Computed values

ωB97M-V/SMD//B3LYP-D4 with no outer waters run on aqueous-phase [Ga(C3H2O4)2(H2O)2]−, octahedral, singlet, ligand bound by 4 carboxyl O; ligand, in any protonation state: malonate finished: Ga IAO atomic charge = 1.28 e, mean intrinsic atomic orbital charge per malonate ligand = -1.35 e, ⟨q_IAO⟩ of the H₂O ligands = 0.21 e, most positive H atomic charge (IAO) = 0.442 e
ωB97M-V/SMD//B3LYP-D4 with no outer waters run on Ga(C3H4N2)(H2O)5³⁺ (aq), octahedral, singlet, ligand bound by 1 ring N, protonated at ring N; ligand, in any protonation state: imidazole finished: Ga IAO atomic charge = 1.38 e, intrinsic atomic orbital charge on the imidazole ligand = 0.37 e, ⟨q_IAO⟩ of the H₂O ligands = 0.25 e, most positive H atomic charge (IAO) = 0.456 e